formula, symmetry, system, functional, workfunction [eV]
ZrWMo, Imma, "(011) surface, outermost layer a half layer of W, subsurface Zr", r2SCAN meta-GGA, 3.06